First-principles data

Formula	Case	Theory	Remark	O 1s XPS binding energy shift (initial-state approximation) referenced to the mean of all O sites in the defect-free film [eV]	Initial-state O 1s core-level binding energy shift relative to the same atom in the defect-free structure [eV]
amorphous InGaZnO4 (cooled at 3 K/ps)	O atom (bonded to 2 In, 1 Ga and 1 Zn; 3.55 Å from the defect) at interstitial H (charge -1; as a hydroxyl; nearest metals Ga at 2.4 Å, Zn at 2.6 Å, Ga at 2.6 Å, In at 2.7 Å and In at 2.9 Å)	DFT (r2SCAN)	not checked against measurements; a learned potential made the glass; metals trap two of the electrons, and in HSE06 such forms are almost never as stable as charge +1; includes a lasting rearrangement of the glass; without the cell's charged background, about 0.2 eV higher per unit of positive charge; with the core hole its sign may differ	-0.29	-0.21